DFT results

DFT (r2SCAN) predicts that Te on the As site in chalcopyrite ZnSiAs<sub>2</sub> (12.5% Te doping) has a length of lattice vector c of 11.26 Å, a ⟨d<sub>NN</sub>⟩ (dopant site, 4-fold coordination) of 2.638 Å and a volumetric strain based on volume per atom of 3.996 %.